DFT results

1. GaAlAsSb [No. 25]: PBEsol E_form -0.21 eV atom⁻¹
2. KBr2 [No. 12]: BLYP (remark: doubtful) E_form -1.30 eV atom⁻¹
3. Ti3Rh [Pm-3m]: rSCAN E_form -0.29 eV atom⁻¹
4. Sc3Ir2Ga [P4/mmm]: HSE06 E_form -1.05 eV atom⁻¹
5. In2Al4P5Bi [No. 156]: PBEsol+D3(BJ) (remark: doubtful: it includes the strain energy of another functional's geometry) E_form -0.23 eV atom⁻¹
6. K2SCl4IBr [I4]: PET-OMAD-S (machine-learned potential) E_form -0.98 eV atom⁻¹
7. Ta2Zr2VN5 [No. 187]: HSE06 (remark: doubtful: it includes the strain energy of another functional's geometry) E_form -1.24 eV atom⁻¹
8. Mg2Ru2P [No. 127]: PET-OMat-S (machine-learned potential) E_form -0.40 eV atom⁻¹